First-principles data

crystal; space group; theory; remark; result
pseudobrookite Fe2TiO5(010) slab; -; r2SCAN; -; surface energy 0.93 J/m2
Ba2HfNb4O9(001) slab; P4/mmm, #123; r2SCAN; -; surface energy 1.11 J/m2
FeCN3H6S2; C2/c; derived from the RPA on the spins' coupling (on r²SCAN+U's orbitals); -; lead of the best antiparallel order over parallel spins by the RPA 559 meV per magnetic atom
Zn3Fe2Al4Te12; Cm, #8; r²SCAN+rVV10; the magnetic order is undecided; "largest atomic moment 3.29 μB; magnetisation 0.00 T; size of the spin polarisation at Fermi level 0.00 %; lead of parallel spins over the best other order -4 meV per magnetic atom"
NiTi3N4(101) slab; P2_1/m, #11; r2SCAN; -; work function 3.93 eV
MnWN2; R3m, #160; r2SCAN; -; "density 10.39 g/cm³; energy above competing phases 35 meV/atom; cohesive energy 5.79 eV/atom"
HfFeP; P-62m; r2SCAN; -; "density 10.49 g/cm³; energy above competing phases -17 meV/atom; cohesive energy 5.78 eV/atom; states at Fermi level 0.28 per eV per atom"
GeIrO4; R-3m, #166; r2SCAN; -; volume 11.7 Å³/atom
Mn3CrO6; Ia-3, #206; r²SCAN+U; -; "largest atomic moment 3.42 μB; magnetisation 1.67 T; lead of parallel spins over the best other order 8 meV per magnetic atom"
Cu2CSe3; C2; r²SCAN+rVV10; -; "density 5.33 g/cm³; energy above competing phases 100 meV/atom; cohesive energy 4.05 eV/atom; states at Fermi level 0.40 per eV per atom"
Ga2SiO3; P1, #1; r2SCAN; -; energy of formation -2.03 eV/atom
Fe2SnGe; P-3m1, #164; r2SCAN; -; volume 17.4 Å³/atom
BaMnGa3; Pm-3m, #221; SCAN; -; "density 6.05 g/cm³; states at Fermi level 0.09 per eV per atom"
half-Heusler LuPtSb; F-43m; r²SCAN+rVV10; -; energy of formation -1.30 eV/atom
NaFe3O5; F23, #196; r²SCAN+U; -; "largest atomic moment 3.65 μB; magnetisation 0.00 T; lead of parallel spins over the best other order -281 meV per magnetic atom"
MgHfVN3; P21/m; r2SCAN; -; volume 10.3 Å³/atom